a free-standing (011) film of 8 cation layers cut from polar orthorhombic (Pca21) HfO2, polar axis c, with 4 H2O taken up on each face per 37 Å² cell
functional: LDA on r2SCAN+rVV10 geometries
remark: not checked against measurements; includes the effect of the field from its faces' net charge
surface excess energy per unit area relative to the parent crystal and gaseous H2O at 0 K, averaged over both sides: -0.836 J m⁻²
excess energy over the bulk monoclinic (P21/c) polymorph and free H2O molecules at 0 K: -193.8 meV per cation